- Ni6SnTe2 (I4mm): MACE-MPA-0 (machine-learned potential) mean atomic volume 15.4 Å3/atom
- HfS2Se2Ta (P3m1), neutral selenium monovacancy (next to 3 Hf), supercell size: 24 atoms: optB88-vdW DOS within ~0.4 eV of EF 0.510 states/eV per atom
- AlLa3Zn2 (P4/mmm): optB88-vdW DOS within ~0.2 eV of EF 1.030 states/eV per atom
- Ir3Sn7 (Im-3m), Fe substituting for Ir, 1 in 12: HSEsol DOS within ~0.4 eV of EF 0.174 states/eV per atom
- NbWMo6 (P4/mmm), Bi substituting for W, 1 in 4: HISS DOS within ~0.4 eV of EF 0.391 states/eV per atom
- Co3Ni (I4/mmm), (100)-oriented surface, 3.5 Å thick: PBEsol computed band gap 0.00 eV
- Ta2Cr (I4/mmm), (001) surface, 9.7 Å film: OFR2 computed band gap 0.00 eV
- In4Al3P6As (R3m): HSE06 computed widest DOS gap near the Fermi level EF 1.849 eV, computed energy of the lowest unoccupied state relative to the highest occupied state 1.849 eV
- BaGeRhSr (R3m), (11-20)-oriented surface, 6.5 Å thick: r2SCAN work function 2.49 eV
- F8NiY2 (C2/m), neutral xenon interstitial defect, supercell size: 33 atoms: PBEsol+DMFT largest lasting magnetic moment of any d shell in the paramagnetic regime 1.926 μ_B, maximum equal-time d-shell moment 1.945 μ_B
- A15 AuV3: PBEsol+DMFT largest lasting magnetic moment of any d shell in the paramagnetic regime 0.511 μ_B, maximum equal-time d-shell moment 1.975 μ_B
- Sn2Sr3Zn2 (Immm): BEEF-vdW (remark: doubtful: it includes the strain energy of another functional's geometry) E_form -0.50 eV/atom
- GeIn4S3 (Pmmn), (100)-oriented surface, 8.3 Å thick: PBEsol surface energy 0.40 J m⁻²
- Hf5NbRh4 (P4/mmm): PBEsol mean atomic volume 17.3 Å3/atom
- AuIr2Ta2 (P4/mbm), neutral gold monovacancy, vs. pure elements, 30 atoms/cell: PET-MAD-S 1.6 (machine-learned potential) defect formation enthalpy ΔHf 1.77 eV
- AgAu5, slab cut parallel to the (10-10) plane, thickness ≈ 9 Å, indexed as {11-20} in the underlying hexagonal cell, Mg substituted for the outermost Au: HSE06 computed band gap 0.00 eV
- GaMg4Rh (I4/mcm), neutral magnesium monovacancy, supercell size: 24 atoms: r2SCAN average outward movement of the atoms coordinating the defect site -0.053 Å, largest displacement magnitude among host-lattice atoms 0.480 Å
- F4KMn (P21/c), neutral oxygen interstitial defect, supercell size: 24 atoms: PBEsol+U total spin magnetic moment of the cell 16 μ_B, maximum atom-resolved spin moment 3.852 μ_B
- CaPd4In2 (I4/mcm), (101) surface, 11.6 Å film: PBEsol DOS within ~0.2 eV of EF 0.463 states/eV per atom
- Ga2ScZn2 (I4/mmm): r2SCAN+rVV10 computed band gap 0.00 eV
- ZrCu2Zn (Fm-3m), neutral Zr vacancy, 32-atom cell, from the pure elements: LAK (remark: doubtful: it includes the strain energy of another functional's geometry) defect formation enthalpy ΔHf 0.96 eV
- TiMoAlN (P-3m1): r2SCAN lattice constant a 2.913 Å, c lattice constant 13.97 Å
- TiCoGe (Pnma): PET-OMat-S (machine-learned potential) mean atomic volume 13.9 Å3/atom
- MoNi5 (Cmmm), (100) surface, 7.1 Å film: HSE06 DOS within ~0.2 eV of EF 0.486 states/eV per atom
- AsGa2In3Sb4 (Imm2): PBEsol ΘD (elastic) 220.7 K
- CaSe4Y2 (P2/m), phosphorus substituting for selenium (5-fold site), 1 in every 16 substituted: LDA (remark: doubtful: the moment doesn't fit the electron count, so bands are partly filled on this k-mesh) total spin magnetic moment of the cell 0.746 μ_B, maximum atom-resolved spin moment 0.151 μ_B
- Ca5ZnPb3 (P63/mcm): vdW-DF3-opt1 DOS within ~0.4 eV of EF 0.619 states/eV per atom
- ordered Mg0.2Zn0.8Sc (P4/mmm), (101)-oriented surface, 9.7 Å thick: PBEsol surface energy 1.53 J m⁻²
- NiSeSi (Pca21): r2SCAN E_form -0.33 eV/atom
- SrMgHfPt2 (I-4m2), (100) surface, 4.3 Å film: TM (remark: doubtful: it includes the strain energy of another functional's geometry) surface energy 1.32 J m⁻²
- AlBiPt2Zr2 (I-42d): HISS+SOC computed band gap 1.19 eV
- CsFO7P2Si (P21), indium substituting for silicon, 1 in every 4 substituted: r2SCAN computed widest DOS gap near the Fermi level EF 5.754 eV, computed energy of the lowest unoccupied state relative to the highest occupied state 0.000 eV